Calculated properties

Calculations on a 2D form of GaIn3SSeTe2 with HSE06 (remark: doubtful: it includes the strain energy of another functional's geometry) yield an energy of mixing from In4Te2SeS and Ga4Te2SeS as such sheets of 6.758 meV/atom.